compound & symmetry & system & experiment & method & remark & result \\
\hline
DyV$_8$O$_{12}$ & #15 & - & - & a test of r2SCAN+U's magnetic order (no splitting calculated) & - & mean AM spin splitting at the HSE06 level 0.000 eV \\
Al$_7$O$_2$F$_{17}$ & #15 & - & - & r2SCAN meta-GGA & - & formation energy -3.72 eV per atom \\
W$_3$Co$_2$Al & #123 & - & - & r2SCAN meta-GGA & - & formation energy 0.03 eV per atom \\
Ca2Ni3 & P4332 & - & - & r2SCAN meta-GGA & - & total magnetic moment per atom 0.15 Bohr magnetons per atom \\
BaPt$_2$Si$_2$ & #139 & - & - & r2SCAN meta-GGA & - & formation energy -0.87 eV per atom \\
SrZr$_2$VN$_5$ & #14 & - & - & r2SCAN meta-GGA & - & mean atomic volume 14.1 Å3/atom \\
GaGe$_2$Te & #164 & - & - & r2SCAN meta-GGA & - & total magnetic moment per atom 0.00 Bohr magnetons per atom \\
Co2Ge & Fmmm & - & - & r2SCAN meta-GGA & the magnetic order is undecided & maximum local moment m$_{max}$ 1.50 μ_B; magnetization 0.00 T; absolute value of the spin polarization at E$_F$ 0.00 %; energy change from FM to the most stable non-FM ordering -1.5 meV per magnetic atom \\
Ti$_5$V$_2$N$_8$ & #139 & - & - & r2SCAN meta-GGA & - & modulus of elasticity in shear 191 GPa; Young's modulus of elasticity 459 GPa \\
BaPdSc2O6 & P21/c & - & - & r2SCAN meta-GGA & - & formation energy -2.69 eV per atom \\
gallium(I) selenide & #148 & - & - & r2SCAN+rVV10 & - & mean atomic volume 23.2 Å3/atom \\
Ti4MnC5 & I4/m & - & - & r2SCAN meta-GGA & - & incompressibility 252 GPa \\
InTiIrO$_5$ & #156 & - & - & r2SCAN+U & - & density 7.66 g/cc; energy relative to the most stable decomposition products 282 meV atom⁻¹; DOS at E$_F$ 0.29 per eV per atom \\
ZnWO$_3$ & #70 & - & - & r2SCAN+U & - & maximum local moment m$_{max}$ 0.63 μ_B; magnetization 0.00 T \\
(11-20) K$_2$CaY$_2$Te$_5$ surface & #160 & - & - & r2SCAN+rVV10 & - & E$_{surf}$ 0.65 J m-2 \\
Th3Zr2Sb2S & P4/mmm & - & - & r2SCAN meta-GGA & - & density 9.01 g/cc; energy relative to the most stable decomposition products 89 meV atom⁻¹; energy of cohesion 5.67 eV per atom; DOS at E$_F$ 0.86 per eV per atom \\
vanadium sesquioxide & #73 & - & V2O3 (karelianite, corundum type, R-3c): bulk modulus 175 GPa (300 K) & r2SCAN+U & - & incompressibility 213 GPa \\
Zn$_3$MoO$_5$ & #1 & - & - & r2SCAN meta-GGA & - & mean atomic volume 11.5 Å3/atom \\
(001) (H$_3$O)LiSO$_4$ surface & #33 & - & - & r2SCAN meta-GGA & - & E$_{surf}$ 0.33 J m-2 \\
bismuth oxide & #227 & - & - & HSE06 with spin-orbit coupling & - & minimum direct gap minus fundamental gap from HSE06 with spin-orbit coupling 0.19 eV; HSE06 band gap reduction due to spin-orbit coupling 0.41 eV \\
Tl$_5$PbSi$_3$ & #64 & - & - & r2SCAN meta-GGA & - & density 8.98 g/cc; energy relative to the most stable decomposition products 36 meV atom⁻¹; energy of cohesion 3.00 eV per atom; DOS at E$_F$ 0.36 per eV per atom \\
W$_9$O$_3$N$_{13}$ & #8 & - & - & HSE06 hybrid DFT & - & theoretical lowest direct bandgap 1.08 eV; density 12.10 g/cc; energy relative to the most stable decomposition products 82 meV atom⁻¹ \\
Na$_2$Ni$_2$(SO$_4$)$_3$ & #15 & - & - & r2SCAN+U & - & incompressibility 71 GPa \\
LiMnCuGa & F-43m & - & - & r2SCAN meta-GGA & - & formation energy -0.22 eV per atom \\
NaLi$_2$B$_3$C$_3$ & #62 & - & - & r2SCAN meta-GGA & - & modulus of elasticity in shear 122 GPa; Young's modulus of elasticity 288 GPa \\
Ba6In4NOF25 & Pm & start: r²SCAN & - & G0W0@r2SCAN & - & lowest direct E$_g$^QP (G0W0 from r2SCAN) 5.00 eV; r2SCAN-based G0W0 direct–fundamental gap difference 0.00 eV \\
SrZnO & #57 & - & - & r2SCAN meta-GGA & - & total magnetic moment per atom 0.00 Bohr magnetons per atom \\
Hf3W2Tc4Zn & P4/mmm & - & - & r2SCAN meta-GGA & - & formation energy -0.34 eV per atom \\
PtSn$_3$O$_5$ & #13 & - & - & r2SCAN+rVV10 & - & mean atomic volume 13.0 Å3/atom \\
TiCrGe & #139 & - & - & r2SCAN meta-GGA & - & maximum local moment m$_{max}$ 2.81 μ_B; magnetization 0.00 T; absolute value of the spin polarization at E$_F$ 0.00 %; energy change from FM to the most stable non-FM ordering -281 meV per magnetic atom \\
Ti2Ge & P-62m & - & - & r2SCAN meta-GGA & - & formation energy -0.67 eV per atom \\
CdSnSb$_2$ & #122 & - & - & HSE06 hybrid DFT & - & theoretical lowest direct bandgap 0.18 eV; theoretical E$_{gap}$ with SO coupling 0.00 eV \\